Computed values

At the DFT-r2SCAN level, aluminum substituted for molybdenum at the (112)[1-10] symmetrical tilt grain boundary in C11b-structured MoSi$_{2}$ (solute coverage of one atom per 0.82 nm²) (remark: not checked against measurements) shows an energy of the solute at its most stable segregation site minus that on a substitutional site in bulk MoSi$_{2}$ of -1.52 eV.